Computed values

SevenNet-0 (machine-learned potential) predicts that HfWVC₂ in R3m has a mean atomic volume of 12.2 Å3/atom.
DFT-r2SCAN predicts that fluorite-type lanthanum dihydride in Fm3̄m (-0.5% (001) biaxial strain) has a basal-plane resistivity scaling figure of merit (ρ_0λ) of 17.17 10⁻¹⁶ Ω m², a ρλ figure of merit for c-axis transport of 17.47 10⁻¹⁶ Ω m², an elastic strain energy of 0.221 meV per atom and a mean in-plane normal stress in the tension-positive convention of -0.473 GPa.